DFT results

Within transition-state theory on rev-vdW-DF2//r²SCAN+rVV10 (no better than guessing on published processes), the initial uptake of Mo(CO)6 after the inhibitor benzenethiol (100 Pa; a layer with a one-molecule gap in each cell wherever it stays) on clean Mo(110) vs. amorphous SiO₂ with 4.1 OH/nm² (precursor supplied at 10 Pa) (remark: this method missed its lab check on sticking probabilities; first steps on ideal surfaces, not a film's selectivity; one patch of a glass that a learned potential made; the slab has a lower form; this approach missed its lab check on selectivity; uptake on Mo(110) may be too high) is found to have a log10 of the uptake rate on Mo(110) over that on SiO2 (150 °C) of 11.6, a log10 of the uptake rate on Mo(110) over that on SiO2 (250 °C) of 10.3 and a log10 of the uptake rate on Mo(110) over that on SiO2 (350 °C) of 9.3.